DFT-PBEsol predicts that the (1 0 1) Ta3Mo2Rh surface (P4/mmm) (film 9.1 angstroms in thickness) has a surface energy per unit area of 3.15 J/m2.
DFT-r2SCAN gives the (110) surface of V8Au (I4/mmm) (6.3 Å film) a N(E) within ~0.2 eV of E_F of 1.539 states/eV per atom.
WC gives Sr2Rh3Sn (R-3m) a N(E) within ~0.4 eV of E_F of 0.675 states/eV per atom.
r²SCAN+SOC gives IrCu2Al9 (P4/mmm) a N(E) within ~0.4 eV of E_F of 0.318 states/eV per atom.
DFT-HSE06 predicts that a neutral Sb interstitial in Ga3Al5Sb8 (R3m) (48-atom cell) has a calculated gap between the highest occupied and lowest unoccupied levels of 0.000 eV.
DFT-r2SCAN gives a neutral V_Si center (site 4 of 5) in GeSi11 (P31m) (cell size N_atoms = 36) an average outward movement of the atoms coordinating the defect site of -0.092 Å and a maximum host-atom displacement of 0.230 Å.
DFT-r2SCAN predicts that Ba2C2Cl (C2/c) has a volume of 26.5 A^3/atom.
HSE12s gives a neutral Ta_Ir center in Ta2NbIr (P42/mmc) (cell size N_atoms = 32) a N(E) within ~0.4 eV of E_F of 0.461 states/eV per atom.
PBEsol+DMFT gives the (1 1 0) FeF2 surface (C2/m) (film 9.2 angstroms in thickness) (remark: not the ground state) a largest paramagnetic-state d-shell local moment at long times of 3.918 μB and a max. d-shell μ_inst of 3.930 μB.
r²SCAN+rVV10 gives a Pb_Bi center in a sheet of NiBi2F8 (substituted fraction x = 1/6) (remark: not the ground state) a net spin magnetisation per cell of 7 μB and a largest single-site spin moment (m_max) of 1.804 μB.
DFT (LDA) predicts that the (100) surface of HfZrAg (I4mm) (4.8 Å film) has a vacuum work function of 3.92 eV.
sX-LDA predicts that the (11-20) PbCdSnS3 surface (P3m1) (film 4.0 angstroms in thickness) has an electron affinity (EA) of 3.22 eV.